DFT results

cesium tetrachloromanganate(II) (space group No. 139) by r2SCAN+U+rVV10 -> magnetic moment 0.0 μB/atom
Li2ThO3 (space group C2/c) by r2SCAN -> magnetic moment 0.0 μB/atom